NaUIBr<sub>4</sub> [C2/m] by r²SCAN+U shifted to the HSE06 gap -> refractive index at 589 nm in a direction 9° from the a axis 1.77, n (E ∥ b, λ = 589 nm) 1.82, refractive index at 589 nm for light polarized nearly perpendicular to the ab plane 1.85
Pt3In [P63/mmc] by r2SCAN meta-GGA -> DOS(E<sub>F</sub>) 0.83 per eV per atom